First-principles data

r2SCAN+rVV10 run on La2Ni3Zn5 in P-4m2 finished: DOS within ~0.4 eV of E_F = 0.628 states/eV per atom
HSE06 hybrid DFT run on SrCoGe2O6 in C2/c, (001) slab, slab thickness = 7.9 Å finished: magnetic moment per atom = 0.30 μB per atom
DFT (PBEsol) run on CrPt3 in P63/mmc, (0001) slab, slab thickness = 6.7 Å finished: electron work function = 5.45 eV
r2SCAN meta-GGA run on InPd4Bi3 in Imm2 finished: bulk modulus K = 100 GPa
r2SCAN+D3(BJ)-ATM run on Na3AlF6 (sodium hexafluoroaluminate) in P21/c, neutral vacant Na site (8-fold site), 40-atom cell, chemical potentials of the pure elements (remark: doubtful: it includes the strain energy of another functional's geometry) finished: ΔE_f = 7.31 eV
r2SCAN+rVV10 run on Cr3GaHfSe8 in R3m, neutral interstitial F, 26-atom supercell (remark: doubtful: the moment doesn't fit the electron count, so bands are partly filled on this k-mesh) finished: total magnetic moment per cell = 18.73 Bohr magnetons, max. atomic spin moment m_s = 3.049 Bohr magnetons
r2SCAN meta-GGA run on Hf6ZrTi2 in P6/mmm, (10-10) surface, 12.6 Å film finished: surface energy = 2.20 J m⁻²
DFT (PBEsol) run on MgPdAu6 in Fmmm, (110) slab, slab thickness = 11.7 Å finished: electron work function = 5.00 eV
HSE06 hybrid DFT run on Zn2HfO4 in Imma, neutral vacant O site (next to 2 Hf and 2 Zn), 28-atom supercell finished: calculated largest eigenvalue gap in the neighborhood of the Fermi level = 3.291 eV, calculated occupied-unoccupied gap = 3.291 eV
HISS run on AuCu14Al in Amm2, neutral Au-on-Cu antisite (site 2 of 7), 48-atom cell finished: DOS within ~0.4 eV of E_F = 0.214 states/eV per atom
PET-OMAD-S+D3(BJ) (machine-learned potential) run on Bi5SbS3Te6 in Cm finished: Hill shear modulus = 18.70 GPa, polycrystalline Young's modulus (Hill) = 48.90 GPa, Poisson's ratio (Voigt–Reuss–Hill average) = 0.307
PET-OMat-S (machine-learned potential) run on NbAu2 in I4/mmm finished: bulk modulus K = 149 GPa